Calculated properties

Q: What does an independent-particle absorption spectrum (r2SCAN, shifted to HSE06+D3's gap) give for tetragonal Na4CaBi2 [I-42d, no. 122]?
A: The theoretical offset of the absorption edge above Eg is 0.15 eV.

Q: What does an independent-particle absorption spectrum (r2SCAN, shifted to HSE06's gap) give for BiNbO4 [Pnna] (gap: HSE06, wavelength: 365, thickness: 500)?
A: The theoretical offset of the absorption edge above Eg is 0.20 eV, the refractive index at 365 nm is 2.49 and the Δn at 365 nm is 0.051.

Q: What does an independent-particle absorption spectrum (r2SCAN, shifted to HSE06's gap) give for Ga3Ge2As3H4Cl4 [P3m1]?
A: The theoretical offset of the absorption edge above Eg is 0.00 eV, the Δn at 589 nm is 0.699 and the refractive index at 589 nm is 2.60.

Q: What does an independent-particle absorption spectrum (r2SCAN, shifted to HSE06's gap) give for NaCl-type TlBr?
A: The theoretical offset of the absorption edge above Eg is 0.04 eV, the Δn at 589 nm is 0.000 and the refractive index at 589 nm is 2.28.
Experiment gives TlBr (Pm-3m) a refractive index of 2.302 (extrapolated to infinite wavelength).

Q: What does r2SCAN+U give for orthorhombic Ti2O3 [Immm, no. 71] (gap: own, wavelength: 390, thickness: 30)?
A: The theoretical offset of the absorption edge above Eg is 0.52 eV, the theoretical Kane energy parameter of the lowest vertical band-to-band transition is 0.00 eV, the refractive index at 390 nm is 2.73 and the Δn at 390 nm is 0.530.

Task: estimate the an independent-particle absorption spectrum (r2SCAN, shifted to HSE06's gap) result for monoclinic K2Se5 [C2/m, no. 12] (gap: HSE06, wavelength: 589, thickness: 100).
Answer: theoretical offset of the absorption edge above Eg 0.32 eV, refractive index at 589 nm 4.12 and Δn at 589 nm 0.951

Task: estimate the an independent-particle absorption spectrum (r2SCAN, shifted to HSE06's gap) result for orthorhombic Cs3Ti2O2Br7 [Cmcm, no. 63].
Answer: theoretical offset of the absorption edge above Eg 0.11 eV, Δn at 589 nm 0.107 and refractive index at 589 nm 1.91

Q: What does an independent-particle absorption spectrum (r2SCAN, shifted to HSE06's gap) give for YZr2Pt2AuSb4 [I-42d]?
A: The theoretical offset of the absorption edge above Eg is 0.37 eV, the Δn at 589 nm is 1.097 and the refractive index at 589 nm is 5.05.

Q: What does an independent-particle absorption spectrum (r2SCAN, shifted to HSE06's gap) give for monoclinic Rb2CuZnSiAs3 [Pm, no. 6]?
A: The theoretical offset of the absorption edge above Eg is 0.57 eV, the Δn at 589 nm is 1.653 and the refractive index at 589 nm is 3.25.

Q: What does an independent-particle absorption spectrum (r2SCAN, shifted to HSE06's gap) give for rhombohedral Ag7HgZrNb7O24 [R3, no. 146] (gap: HSE06, wavelength: 589, thickness: 500)?
A: The theoretical offset of the absorption edge above Eg is 0.24 eV, the refractive index at 589 nm is 2.41 and the Δn at 589 nm is 0.095.

Q: What does an independent-particle absorption spectrum (r2SCAN, shifted to HSE06's gap) give for PbBi2MgTi2O9 [P3c1] (gap: HSE06, wavelength: 450, thickness: 500)?
A: The theoretical offset of the absorption edge above Eg is 0.01 eV, the refractive index at 450 nm is 2.56 and the Δn at 450 nm is 0.149.

Q: What does an independent-particle absorption spectrum (r2SCAN+rVV10, shifted to HSE06's gap) give for rhombohedral InS [R-3m, no. 166]?
A: The theoretical offset of the absorption edge above Eg is 0.07 eV, the Δn at 589 nm is 0.239 and the refractive index at 589 nm is 2.76.

Q: What does an independent-particle absorption spectrum (r2SCAN, shifted to HSE06's gap) give for ZnSnO2 [Pca21]?
A: The theoretical offset of the absorption edge above Eg is 0.09 eV, the Δn at 589 nm is 0.028 and the refractive index at 589 nm is 2.25.

Q: What does an independent-particle absorption spectrum (r2SCAN, shifted to HSE06's gap) give for rhombohedral Tl11Nb3O12(TeO3) [R3, no. 146]?
A: The theoretical offset of the absorption edge above Eg is 0.20 eV, the Δn at 589 nm is 0.012 and the refractive index at 589 nm is 2.17.

Q: What does an independent-particle absorption spectrum (r2SCAN, shifted to HSE06's gap) give for HfO2 [Pnma] (gap: HSE06, wavelength: 589, thickness: 500)?
A: The theoretical offset of the absorption edge above Eg is 0.26 eV, the refractive index at 589 nm is 1.95 and the Δn at 589 nm is 0.171.
As measured, HfO2 (phase not stated) has a refractive index of 1.95 (infrared).